{"formula": "hydroxylated α-cristobalite SiO2(101) (single silanols, 4.9 OH/nm²)", "case": "band of the umbrella of CH3 bonded to O (mixed with the antisymmetric deformation of CH3 bonded to O; 3 modes per cell) at the reacting site after the step O-H* + Si(nPr)(OMe)3 → O-Si(nPr)(OMe)2* + MeOH, 1.6 nm² surface cell", "xc": "r2SCAN+rVV10", "remark": "the product may have lower forms", "band composition (share of the assigned motion) [%]": 60}